First-principles data

formula; space group; system; theory; remark; highest stable charge state [e]; lowest stable charge state q [e]
WO3; P21/c; P on W's site; r²SCAN with HSE06 band edges; "a further charge may be stable; this method missed its lab check"; 3; -1
GeSi3; P-4m2; N on Ge's site, an ordered alloy; DFT-HSE06; this method missed its lab check; 1; -1